Calculated properties

DFT-r2SCAN run on Mn2Fe5Co (space group R3m) finished: volume = 10.0 Å³/atom